compound; symmetry; case; functional; remark; result
SrSn2Se3; Immm; +2.4% uniaxial strain along [010]; r2SCAN; -; volume 29 Å³ per atom
MgTlO6I; P312; -; HSE06; -; calculated smallest direct gap 2.280 eV
V5Mo4; P-3m1; constrained to the Nb5Mo4 lattice; HSE06; -; density of states within about 0.2 eV of the Fermi level 1.005 states/eV per atom
Pt7Ni5; Pmm2; -; r2SCAN; doubtful; "shear modulus (Hill average) 93.05 GPa; Young's modulus (Hill average) 245.4 GPa; Poisson's ratio (Hill average) 0.319; longitudinal speed of sound in a polycrystal 4.564 km/s; transverse speed of sound in a polycrystal 2.355 km/s; elastic Debye temperature 328.2 K"
C6H4INO; P21; -; PET-MAD-S 1.6+D3(BJ) (machine-learned potential); -; volume 13 Å³ per atom
SrTaH7; P2_1/m; at a pressure of 6 GPa; PBEsol; doubtful: two programs disagree under PBEsol; mean electron effective mass 1.51 electron masses
Pb3F4Br2; P-3m1; -; SevenNet-l3i5 (machine-learned potential); -; "elastic constant C44 0.78 GPa; Poisson's ratio (Hill average) 0.312"
Zn6Hg2S6TeSe; Imm2; (001) in-plane biaxial strain of -1.6%; HSE06; -; volume 23 Å³ per atom
Sn2AlTaO6; R-3; constrained to the Ge2AlTaO6 lattice; rev-vdW-DF2; -; hole mass (harmonic mean over directions) 0.402 m_e
VCu8; I4/mmm; uniaxial strain ε = +3% along [001]; PBEsol+DMFT; not the ground state; "largest lasting moment of a d shell in the paramagnet 2.671 μB; largest instantaneous moment of a d shell 3.043 μB"
KCs3I4; Cmmm; -; PBEsol; -; formation energy -1.7 eV per atom
Rb2MgF2I2; I4/mmm; -; PBEsol; -; "elastic constant C33 23.48 GPa; elastic constant C44 7.15 GPa; Poisson's ratio (Hill average) 0.297"